{"formula": "HfSnS4", "sg": "P-3m1", "case": "+0.8% uniaxial strain along [11-20]", "xc": "optB88-vdW", "hole effective mass m_h* harmonically averaged over directions [m₀]": 0.896}
{"formula": "MoSSe", "sg": "P6₃mc", "xc": "GFN1-xTB (tight binding)", "remark": "doubtful: it relaxed to a cell whose proportions differ from the given one's by over 8%", "hole effective mass m_h* harmonically averaged over directions [m₀]": 1.289}
{"formula": "ordered HfS₁.₂Se₀.₈", "sg": "Cm", "case": "-2% biaxial strain parallel to (001)", "xc": "PBE+D3(BJ)", "remark": "doubtful: the gap is so narrow that the bands may be inverted", "hole effective mass m_h* harmonically averaged over directions [m₀]": 0.270}
{"formula": "ordered NaTa₀.₅Nb₀.₅O₃", "sg": "R3", "xc": "AM05", "remark": "doubtful", "hole effective mass m_h* harmonically averaged over directions [m₀]": 4.218}
{"formula": "ordered MoS₀.₂₅Se₁.₇₅", "sg": "P3m1", "case": "-1% biaxial strain parallel to (0001)", "xc": "DFT-LDA", "hole effective mass m_h* harmonically averaged over directions [m₀]": 1.129}
{"formula": "Li₂PbWO₆", "sg": "P4/m", "case": "constrained to the Li₂GeWO₆ lattice", "xc": "r2SCAN meta-GGA", "remark": "doubtful", "hole effective mass m_h* harmonically averaged over directions [m₀]": 1.226}
{"formula": "ordered AlIn₀.₅Ga₀.₅O₃", "sg": "P6̄m2", "xc": "DFT (PBEsol)", "remark": "doubtful", "hole effective mass m_h* harmonically averaged over directions [m₀]": 1.843}
{"formula": "Al4Bi2AsSb", "sg": "P-42m", "xc": "r2SCAN meta-GGA", "hole effective mass m_h* harmonically averaged over directions [m₀]": 0.124, "G_Hill [GPa]": 31.65, "Young's modulus E in the Hill approximation [GPa]": 79.43, "elastic modulus C11 [GPa]": 83.11, "elastic modulus C12 [GPa]": 39.74}
{"formula": "Li₃N", "sg": "P6/mmm", "xc": "DFT (PBE)", "hole effective mass m_h* harmonically averaged over directions [m₀]": 1.327}
{"formula": "Mg₂SbBr", "sg": "P6̄m2", "xc": "DFT (PBEsol)", "remark": "doubtful: the gap is so narrow that the bands may be inverted", "hole effective mass m_h* harmonically averaged over directions [m₀]": 0.402}
{"formula": "SnSi3C4", "sg": "P-43m", "case": "+0.5% biaxial strain in the (111) plane", "xc": "DFT (PBE)", "hole effective mass m_h* harmonically averaged over directions [m₀]": 0.615, "E_strain [meV per atom]": 0.792, "average in-plane stress (tensile positive) [GPa]": 2.349}
{"formula": "ordered Mg₀.₅Zn₀.₅O", "sg": "R3̄m", "xc": "DFT-LDA", "remark": "doubtful", "hole effective mass m_h* harmonically averaged over directions [m₀]": 1.153}
{"formula": "SrPbHfTiO6", "sg": "Pmmm", "xc": "mBJ", "hole effective mass m_h* harmonically averaged over directions [m₀]": 0.608}
{"formula": "KCr₃O₈", "sg": "C2/m", "xc": "DFT (PBEsol)", "remark": "doubtful: the gap is so narrow that the bands may be inverted", "hole effective mass m_h* harmonically averaged over directions [m₀]": 2.348}
{"formula": "ordered LiCl₀.₇₅Br₀.₂₅", "sg": "C2/m", "xc": "PBEsol+D3(BJ)", "remark": "doubtful", "hole effective mass m_h* harmonically averaged over directions [m₀]": 1.025}
{"formula": "ordered W₀.₅Mo₀.₅S₂", "case": "2D form, ΔL/L_0 = +2% along the in-plane direction orthogonal to a shortest lattice vector, other dimensions clamped", "xc": "DFT (PBE)", "hole effective mass m_h* harmonically averaged over directions [m₀]": 0.461}